First-principles data

Task: estimate the hybrid DFT (HSE06) result for SrY4GeTe5 [C2/m].
Answer: formation energy -1.6 eV per atom

Task: estimate the r2SCAN+rVV10 result for Mg2CdZn2Se5 [Imm2].
Answer: formation energy -1.0 eV per atom

Task: estimate the hybrid DFT (HSE06) result for Ga4Mg3O9 [Cmm2].
Answer: formation energy -2.1 eV per atom

Task: estimate the DFT (r2SCAN) result for Al7Co2Fe2 [C2/m].
Answer: formation energy -0.3 eV per atom

Q: What does DFT (r2SCAN) give for Ca2Cu2Ga [Immm]?
A: The formation energy is -0.3 eV per atom.

Task: estimate the r2SCAN+rVV10 result for Cd2GeTe4 [I-4].
Answer: formation energy -0.3 eV per atom

Q: What does DFT (r2SCAN) give for KFe2As2 [I4/mmm]?
A: The formation energy is -0.4 eV per atom.

Task: estimate the DFT (r2SCAN) result for Ca2P2PtRh [Pmc21].
Answer: formation energy -1.1 eV per atom

Q: What does optB86b-vdW give for 1T-ZrSe2 [P-3m1]?
A: The formation energy is -1.4 eV per atom.

Q: What does r2SCAN+rVV10 give for LuN2W [Pnma]?
A: The formation energy is -1.4 eV per atom.

Q: What does DFT (r2SCAN) give for O8SnTi3 [Immm]?
A: The formation energy is -2.9 eV per atom.

Task: estimate the DFT (r2SCAN) result for CaO8SrW2 [I-4].
Answer: formation energy -2.9 eV per atom

Q: What does DFT (r2SCAN) give for Sb3Sr [C2/m]?
A: The formation energy is -0.6 eV per atom.

Task: estimate the hybrid DFT (HSE06) result for GeSc2Te [R-3m].
Answer: formation energy -1.2 eV per atom

Q: What does DFT (r2SCAN) give for Ga5O12Y3 [Ia-3d]?
A: The formation energy is -2.8 eV per atom.

Task: estimate the DFT (r2SCAN) result for Ge6Ni6Tm [Immm].
Answer: formation energy -0.4 eV per atom